Computed values

formula & symmetry & system & functional & unit-cell parameter a [Å] & unit cell dimension c [Å] & mass per unit volume [g/cm3] & mean NN distance [Å] & minimum distance from Nb to its nearest neighbors [Å] & longest Nb bond length in the first coordination shell [Å] & measured \\
\hline
rhombohedral KNbO$_3$ & R3m & external pressure of 6 GPa & DFT-PBEsol & 5.588 & 6.852 & 4.839 & 2.075 & 1.910 & 2.049 & KNbO3 (orthorhombic, Amm2) at ambient pressure: density = 4.621 g/cm³ (single crystal) \\